Calculated properties

When the point defect Co_Sn in tetragonal rutile SnO2 (charge 0, spin 1/2, about D2h symmetry, nucleus: Sn with 6 O at 2.04 to 2.11 Å, 3.66 Å from the atom with the most spin, mean of 4 alike) is calculated with HSE06 (remark: the isotropic part lacks core polarization), the isotropic ¹¹⁹Sn hyperfine coupling constant A_iso is -24.5 MHz and the anisotropic ¹¹⁹Sn hyperfine coupling constant b (A∥ = a + 2b) is 0.70 MHz.